Compound  Space group  Theory  Result
silver hafnium sulfide AgHf2S4  Fd-3m, no. 227  r²SCAN  number of 4d electrons per silver atom in filled states 9.8; mean energy of the filled silver 4d states measured from the Fermi level -4.85 eV; number of 5d electrons per hafnium atom in filled states 2.7; number of 3p electrons per sulfur atom in filled states 4.7; mean energy of the filled sulfur 3p states measured from the Fermi level -4.80 eV
nickel gallium phosphide Ni2GaP  P21/c, no. 14  r²SCAN  ΔH_f -0.48 eV atom⁻¹
CaNiGeSi2  I4mm, no. 107  r²SCAN  Fermi-level DOS projected onto Ca 3d orbitals (per eV per Ca atom) 0.12; Fermi-level DOS projected onto Ni 3d orbitals (per eV per Ni atom) 0.26; Fermi-level DOS projected onto Ge 4s orbitals (per eV per Ge atom) 0.017; Fermi-level DOS projected onto Ge 4p orbitals (per eV per Ge atom) 0.30; Fermi-level DOS projected onto Si 3p orbitals (per eV per Si atom) 0.20
cesium silver copper chloride CsAgCu2Cl4  I222, no. 23  r2SCAN+rVV10  average volume of cesium atoms by Bader partitioning 35.5 Å³; average volume of silver atoms by Bader partitioning 22.7 Å³; average volume of copper atoms by Bader partitioning 17.9 Å³; average volume of chlorine atoms by Bader partitioning 29.5 Å³
Cu-Ag-Zn compound CuAg3Zn12  P4/mmm, no. 123  r²SCAN  interband ε_2 at 0.5 eV 38; interband ε_2 at 0.75 eV 11; interband ε_2 at 1 eV 29; interband ε_2 at 1.25 eV 35; interband ε_2 at 1.5 eV 30; interband ε_2 at 2 eV 20
La-Ni-Ga compound La2NiGa7  I41md, no. 109  r²SCAN  Drude plasma energy ħΩ_p 3.48 eV; RMS Fermi velocity 6.17 ×10⁵ m/s; ρλ 27.1 ×10⁻¹⁶ Ω m²; lowest plasma frequency ω_p 3.36 eV; largest principal value of ω_p 3.54 eV; product of resistivity and electron mean free path along the most favourable axis 26.5 ×10⁻¹⁶ Ω m²
sodium thulium scandium selenide Na3TmSc2Se6  C2/m, no. 12  r2SCAN shifted to the HSE06 gap  refractive index at 589 nm normal to the ab plane 2.45; refractive index n along [010] at λ = 589 nm 2.71; refractive index n_a at 589 nm 2.71
Mg-Ag-Au compound Mg4Ag5Au  C2/m, no. 12  r²SCAN  ΔH_f -0.24 eV atom⁻¹
francium beryllium sulfide Fr2Be3S4  Ibam, no. 72  r²SCAN  d_NN(Be–S) 2.15 Å; d_NN(Fr–S) 3.55 Å
CaMg2BiAs  P3m1  r2SCAN+rVV10  shear elastic modulus 32.2 GPa; Young's modulus 78.5 GPa; lateral contraction ratio ν 0.22; density ρ 4.71 g cm⁻³; bulk modulus of elasticity 46.8 GPa; universal anisotropy index A^U 0.07
Sc-Mg-Pd-Al compound Sc2MgPd4Al  P4/mmm, no. 123  r²SCAN  reflectance at 450 nm 34 %; reflectance at 550 nm 42 %; reflectance at 633 nm 49 %; reflectance at 650 nm 53 %
gallium aluminum germanide GaAl14Ge  Amm2, no. 38  r²SCAN  atomic volume 16.1 Å³/atom